First-principles data

r²SCAN predicts that Cd3TeO6 in P21/c has an electron mass (normal to the ab plane) of 0.21 m_e, an electron mass (along b) of 0.22 m_e and an electron mass (along a) of 0.22 m_e.